formula & symmetry & theory & Drude plasma frequency [eV] & root-mean-square Fermi velocity [×10⁵ m/s] & λ × ρ_0 [×10⁻¹⁶ Ω m²] & smallest principal plasma frequency [eV] & largest principal plasma frequency [eV] & ρλ along the most favorable axis [×10⁻¹⁶ Ω m²] \\
\hline
orthorhombic LaSc & Cmcm & r2SCAN meta-GGA & 1.29 & 1.99 & 63.3 & 0.97 & 1.50 & 47.9 \\